Calculated properties

When molybdenum aluminum carbide (Mo₃Al₂C) (space group #213) is calculated with DFT-PBEsol, the electronic DOS in a window of about ±0.4 eV centered on the Fermi energy is 0.663 states/eV per atom.
When a neutral Bi interstitial in Ir2BiO6 (space group P-31m) (27-atom cell) is calculated with DFT-PBEsol (remark: not the ground state), the electronic DOS in a window of about ±0.4 eV centered on the Fermi energy is 0.575 states/eV per atom, the electron spin polarization in an energy window around EF is -7.45 %, the total spin moment per cell is 2.034 μB and the maximum local spin moment is 0.272 μB.
We ran DFT-HSE06 on a neutral Ag-on-La antisite in La2Ag3InAl4 (space group P-4m2) (30-atom cell) and found that its electronic DOS in a window of about ±0.4 eV centered on the Fermi energy is 0.349 states/eV per atom.
When a neutral P-on-In antisite (site 2 of 4) in In4AlPSb4 (space group R3m) (30-atom cell) is calculated with DFT (LDA) (remark: doubtful: the average over energy may be far from the value at the Fermi level itself, and can even change the other way), the electronic DOS in a window of about ±0.4 eV centered on the Fermi energy is 0.126 states/eV per atom.
When an In_{Mg} center in intermetallic MgRhPdZn (space group #216) (1 out of 8) is calculated with DFT-PBEsol (remark: doubtful), the electronic DOS in a window of about ±0.4 eV centered on the Fermi energy is 0.255 states/eV per atom.
When niobium molybdenum selenide (Nb₂Mo₃Se₁₀) (space group #8) is calculated with rVV10, the electronic DOS in a window of about ±0.4 eV centered on the Fermi energy is 0.353 states/eV per atom.
When a neutral V_{In} center in yttrium silver indium germanide (Y₃AgIn₃Ge₂) (space group #157) (periodic cell with 27 atoms) is calculated with DFT-r2SCAN, the electronic DOS in a window of about ±0.4 eV centered on the Fermi energy is 0.463 states/eV per atom.
We ran DFT-HSE06 on a Ga_{Al} center in intermetallic Y₃ZnAl₂ (space group #123) (1 out of 8) and found that its electronic DOS in a window of about ±0.4 eV centered on the Fermi energy is 0.401 states/eV per atom.
We ran DFT-HSE06 on uranium iridium silicide (UIrSi₃) (space group #107) and found that its electronic DOS in a window of about ±0.4 eV centered on the Fermi energy is 0.336 states/eV per atom, its electron spin polarization in an energy window around EF is 20.44 % and its maximum local spin moment is 2.151 μB.
We ran DFT-r2SCAN on a Pb_{In} center in intermetallic La₂Ir₄InGa₃ (space group #115) (1 out of 4) and found that its electronic DOS in a window of about ±0.4 eV centered on the Fermi energy is 0.459 states/eV per atom.
When a Br_{S} center (site 7 of 7) in Mo₃VS₇Te (space group #6) (1 out of 14) is calculated with HSE06+D3(BJ), the electronic DOS in a window of about ±0.4 eV centered on the Fermi energy is 0.167 states/eV per atom.
When Ta₅VCN₅ (space group #156) is calculated with OFR2, the electronic DOS in a window of about ±0.4 eV centered on the Fermi energy is 0.300 states/eV per atom.
We ran OFR2 on a Zr_{Sc} center (next to 3 C) in Sc₈C₃O (space group #166) (1 out of 16) and found that its electronic DOS in a window of about ±0.4 eV centered on the Fermi energy is 0.645 states/eV per atom.
We ran r2SCAN+SOC on a neutral Ti_{Si} center in titanium rhodium silicide (TiRh₂Si) (space group #139) (periodic cell with 32 atoms) and found that its electronic DOS in a window of about ±0.4 eV centered on the Fermi energy is 0.427 states/eV per atom.
We ran r2SCAN+rVV10 on a Ni_{Cu} center in L12 AuCu₃ (space group #221) (1 out of 24) and found that its electronic DOS in a window of about ±0.4 eV centered on the Fermi energy is 0.303 states/eV per atom.
When a neutral Hᵢ center in intermetallic VAu₄ (space group #69) (periodic cell with 30 atoms) is calculated with DFT-PBEsol, the electronic DOS in a window of about ±0.4 eV centered on the Fermi energy is 0.620 states/eV per atom, the total spin moment per cell is 0.061 μB and the maximum local spin moment is 1.235 μB.